[r2SCAN+rVV10] Sb adatom on free-standing graphene with a tetravacancy (one C and its three nearest neighbours removed), at its adsorption site (remark: this method missed its lab check): absolute out-of-plane displacement from the sheet mid-plane = 1.40 Å
[HISS] threefold-coordinated Si atom with one dangling bond and three Si neighbours, near the interface between Si2N2O and Si(001), 1.0 Å into the Si from interface 2, total charge 0, reaction: Si-H + H2O → Si-OH + H2 (remark: one path at one site in one model; not checked against measurements): ΔEIS relative to a lone neutral passivated DB and H2O gas = 0.47 eV, transition-state energy relative to the isolated neutral passivated site and gas-phase H2O = 1.93 eV, EFS relative to isolated neutral passivated site + H2O(g) = 0.54 eV
[r2SCAN on r2SCAN+rVV10 geometries] bare non-crystalline InGaZnO4, surface Zn atom (bonded to 3 O, and to Cl of the adsorbate; 1.5 Å below the adsorbate-free surface's top heavy atom; one of 2 alike) beside reacted SiMe3Cl (split into C3H9Si (on O) and Cl (on Zn)), adsorbed at an areal density of 0.86/nm² (remark: one small patch, and a learned potential made the glass; other products may be lower): Bader charge on Zn in the ground state = 1.28 e, atoms-in-molecules (AIM) charge on Zn with the core vacancy present and its charge counted = 1.86 e, range of initial-state Zn 2p3/2 core-level shifts among like atoms (max − min) = 0.13 eV
[r2SCAN] a-InGaO (In:Ga = 3:1), In atom (bonded to 6 O; to 5 O without the defect; 2.81 Å from the defect) at interstitial H (charge +1; as a hydroxyl; nearest metals In at 2.6 Å, In at 2.7 Å, In at 2.8 Å, In at 2.9 Å and In at 3.0 Å) (remark: not checked against measurements; a learned potential made the glass; includes a lasting rearrangement of the glass; without the cell's charged background, about 0.2 eV higher per unit of positive charge; with the core hole its sign may differ): In 1s binding energy shift in the initial-state approximation, relative to the In mean in the pristine film = -0.13 eV, initial-state indium 1s core-electron binding energy minus that of the same atom without the defect = -0.04 eV
[rev-vdW-DF2//r2SCAN+rVV10] RuO4 on H-terminated Si0.5Ge0.5(100)-(2×1), with one H per dimer atom, coverage 0.82 per nm², reacted: split into RuO3 (on Ge and Si) and O (on Si), 1 Ru-O bond opened (remark: not checked against measurements; one random arrangement of the alloy; other products may be lower): adsorption energy of the reacted state relative to the gas-phase molecule (negative if exothermic) = -4.09 eV
[HISS] (O2)_i in amorphous In–Ga–Zn–O (In:Ga:Zn = 3:2:1), adjacent to a void, where the 0 charge state is a spin-triplet O2 molecule with one O coordinated to In at 2.63 Å and the other to no cation (remark: a learned potential made the glass; not checked against measurements, and a related check on crystals missed; one site in one model): (−2/0) CTL below the CBM = 1.10 eV, (−1/0) CTL below the CBM = 1.61 eV, (−2/−1) CTL below the CBM = 0.58 eV
[r2SCAN+rVV10] α-cristobalite SiO2(101) slab bearing 4.9 single silanols (≡Si-OH) per square nanometer of surface, band of the bend of OH bonded to Si (2 modes per cell) at the reacting site after the step O-H* + Si(nPr)Cl3 → O-Si(nPr)Cl2* + HCl, in-plane cell area of 1.6 nm² (remark: such values missed their lab check in r2SCAN+rVV10; the product may have lower forms; less sure, as it couples to atoms that were held): harmonic band position averaged over modes with intensities as weights = 859 cm⁻¹, harmonic band position after H → D exchange = 634 cm⁻¹
[HISS] germanium dangling bond with two Ge neighbors and one O neighbor, near the interface between Ge(001) and HfO2, at a depth of 0.3 Å in Ge, measured from interface 2 between its lower (001) face and HfO2 (remark: one site in one model; shallow levels aren't counted): thermodynamically stable charge state with the Fermi level at the Ge valence band maximum = 0.00 e, stable charge state with the Fermi level at the conduction band minimum of Ge = -1 e